DFT results

crystal & space group & system & theory & result \\
\hline
ZrFe2Si2 & I4/mmm & -2.4% biaxial strain in the (001) plane & DFT (LDA) & DOS near EF (about ±0.2 eV) 0.996 states/eV per atom \\
cubic perovskite SrNbO3 & Pm-3m & +1% biaxial strain in the (001) plane, other dimensions held & DFT-r2SCAN & DOS near EF (about ±0.2 eV) 0.250 states/eV per atom; elastic strain energy 3.301 meV atom⁻¹; average in-plane stress (tensile positive) 4.298 GPa \\